Task: estimate the VASP (PBEsol) result for Ru Σ7(213̄0) GB + B.
Answer: work of separation 5.92 J/m², embrittling potency -0.347 eV per solute, segregation energy of the least bound solute -2.52 eV and boundary expansion 0.358 Å

Task: estimate the HSE (25% exact exchange in Si, 33% in Ge) defect energies in mass action result for SiGe:Ga (25% Ge, N_Ga = 10^20.11 cm⁻³, T_growth = 400 °C).
Answer: log10 of the holes per cm³ 20.11 and supersaturation 0.519 eV

Q: What does learned potential, on a structure that it relaxed and DFT didn't give for hexagonal Ni₅Gd(0001) surface in P6/mmm?
A: The adsorption energy of H by a learned potential, which relaxed the structure is -0.89 eV, the adsorption energy of N by a learned potential, which relaxed the structure is -0.44 eV and the adsorption energy of H less that of N by a learned potential, which relaxed the structure is -0.45 eV.

Q: What does r2SCAN+rVV10 give for cubic OsLa₂Li in Fm3̄m?
A: The net moment is 0.0 μB per atom.

Task: estimate the r2SCAN+rVV10 result for tetragonal Ca₅HO₄ in I4/m.
Answer: net moment 0.0 μB per atom

Q: What does r2SCAN+rVV10 give for tetragonal BiTh₂Sb₃(1 1 0) surface in P4̄m2?
A: The surface energy is 1.0 J/m².

Q: What does r2SCAN meta-GGA give for hexagonal AlZrPt₂ in P6₃/mmc?
A: The net moment is 0.0 μB per atom.

Task: estimate the r2SCAN meta-GGA result for tetragonal Ni₂CsAs₂(0 0 1) surface in I4/mmm (no spin).
Answer: surface energy 0.3 J/m²

Q: What does r2SCAN meta-GGA give for WCoP in Pnma?
A: The density is 12.68 g/cm³, the energy above competing phases is 7 meV/atom, the cohesive energy is 5.73 eV/atom and the states at Fermi level is 0.37 per eV per atom.

Q: What does a fit to the RPA's screening (on r2SCAN's bands) give for cubic CuI (copper(I) iodide) in F4̄3m?
A: The inverse range of the screening is 1.24 Å⁻¹.

Q: What does HSE06 hybrid DFT give for TiGeO3 in R-3?
A: The calculated least direct gap is 2.61 eV.

Q: What does band alignment (HSE06, as a correction to r2SCAN+rVV10) give for α-gallium oxide(0001) surface in R3̄c (against: GaAs)?
A: The barrier for electrons from GaAs by HSE06 is 0.78 eV, the barrier for holes from GaAs by HSE06 is 2.47 eV and the limiting barrier from GaAs by HSE06 is 0.78 eV.

Q: What does effective-mass theory with HSE06 parameters and dopant level give for InP (dopant: Zn, dopant density: 1.2×10¹⁵/cm³, applied strain: +0.52%) (remark: the next with an even envelope)?
A: The splitting to the next level is 24.9 meV.

Task: estimate the r2SCAN meta-GGA result for monoclinic Ga₅Rh₄ in C2/m.
Answer: net moment 0.0 μB per atom

Q: What does r2SCAN meta-GGA give for YCuSn in P63mc?
A: The density is 6.98 g/cm³, the energy above competing phases is -73 meV/atom, the cohesive energy is 4.42 eV/atom and the states at Fermi level is 0.12 per eV per atom.

Q: What does GGA-PBE give for tetragonal Ir₃Co₅P₄ in P4̄2m?
A: The energy of formation is -0.5 eV per atom.

Q: What does VASP (PBE) give for a 10 µm thick, 5×10¹⁶ cm⁻³ doped wurtzite BN drift region (remark: an upper limit)?
A: The log10 of the tunnelling current at breakdown is -20 A/cm².

Task: estimate the r2SCAN meta-GGA result for tetragonal BiNiHo in P4/nmm (no spin).
Answer: density 10.90 g/cm³ and states at Fermi level 0.234 per eV per atom

Task: estimate the r2SCAN+rVV10 result for trigonal Th₃BS(0001) surface in P3m1.
Answer: surface energy 1.0 J/m²

Task: estimate the r2SCAN meta-GGA result for LiZnAlF6 in P-421m.
Answer: energy of formation -3.3 eV per atom

Q: What does r2SCAN+rVV10 give for tetragonal ZrLaGe in I4/mmm?
A: The lead of parallel spins over the best other order is 15 meV per magnetic atom.

Task: estimate the r2SCAN meta-GGA result for tetragonal ZrOS in P4/nmm.
Answer: energy of formation -2.8 eV per atom

Q: What does HSE06 defect energies in mass action give for GaSe, doped with 10^17.68 cm⁻³ Cd, grown at 900 °C with anion share 0.77 (remark: in holes, at the solubility limit)?
A: The log10 of the doping limit per cm³ is 16.16.

Q: What does DD-r2SCANH with spin-orbit coupling give for rhombohedral ThAl₂CaO₆ in R32?
A: The excess of the least direct gap over the band gap by DD-r2SCANH is 0.00 eV.